With PBE0-D3(BJ)//ωB97X-D3(BJ), we obtain for the gas-phase dissociative electron attachment e⁻ + MoCp2F2 → MoCp2F + F⁻ (remark: not checked against measurements) a 0 K thermochemical threshold energy of 0.62 eV.
With LAK on r²SCAN geometries, we obtain for a Ga atom (bonded to 4 O; 3.78 Å from the defect) at an O vacancy holding two H (charge 0; as two H on metals; the missing O was bonded to 3 Zn; nearest metals Zn at 1.6 Å, Zn at 2.1 Å, Zn at 2.3 Å, Zn at 3.1 Å and In at 3.7 Å) in amorphous InGaZnO4 (cooled at 270 K/ps) (remark: such values missed their lab check; a learned potential made the glass) a ⁷¹Ga C_Q of 26.6 MHz.
With HSE06 (partly with r²SCAN force constants) + T-matrix and Boltzmann transport, we obtain for As_Ga in corundum-type Ga₂O₃ (neutral defects at 1e20 cm⁻³) (remark: the same calculation in r2SCAN missed its lab check) an average rate of phonon scattering by defects at 1.5 THz from bond-stiffness changes alone of 3.5 ns⁻¹, an average rate of phonon scattering by defects at 2 THz from bond-stiffness changes alone of 24 ns⁻¹, an average rate of phonon scattering by defects at 3 THz from bond-stiffness changes alone of 88 ns⁻¹, an average rate of phonon scattering by defects at 4 THz from bond-stiffness changes alone of 79 ns⁻¹, an average rate of phonon scattering by defects at 6 THz from bond-stiffness changes alone of 41 ns⁻¹ and an average rate of phonon scattering by defects at 8 THz from bond-stiffness changes alone of 67 ns⁻¹.
Calculations on an O dangling bond (backed by one Si) with added H near the interface of SiO2 on Si(001) (model 2) (3.8 Å into the amorphous SiO2 from interface 2) with HSE06 (remark: one site in one model; its depth differs with its charge; a lower structure may be missing; this method missed its lab check) yield a passivation energy relative to H₂ molecules (negative if exothermic) with the Fermi level at Si midgap of -2.21 eV.